DFT results

We ran one-shot HSE06 on r2SCAN+rVV10 orbitals and geometries on a slab model of the monoclinic HfO2 (010) surface (P21/c, free-standing, 4 cation layers) (unpassivated) (remark: this method missed its lab check; it may have no barrier to the lower form; only metastable; the k-mesh can miss a band edge) and found that its depth of the bulk valence band maximum below the average of the two surface vacuum levels is 8.88 eV.

When a slab model of the monoclinic ZrO2 (100) surface (P21/c, free-standing, 6 cation layers) (HF uptake: 2 per 28 Å² per face) is calculated with r2SCAN+rVV10 (remark: not checked against measurements; sensitive to the arrangement of H; the k-mesh can miss a band edge), the two-surface average ionization energy (IE) is 7.94 eV, the mean of the top- and bottom-surface EAs is 3.63 eV and the theoretical bandgap (counting any surface states) is 4.31 eV.

We ran HSE06 on r2SCAN+rVV10 geometries on a free-standing (001) slab of polar orthorhombic (Pca21) Hf0.5Zr0.5O2 with 2 cation layers (polar c axis, alternating Hf and Zr planes, 2 O per 26 Å² cell on each surface replaced by 2 F apiece, surfaces labeled by the as-cut polarization) (remark: not checked against measurements; the film left that phase as it relaxed, and what it became depends on the search; the k-mesh can miss a band edge) and found that its ionization potential E_vac − E_VBM at the positively polarized surface is 8.70 eV, its ionisation potential at the negatively polarised face is 8.70 eV, its EA (positive polar face) is 2.73 eV, its electron affinity of the negative polar surface is 2.73 eV and its theoretical bandgap (counting any surface states) is 5.98 eV.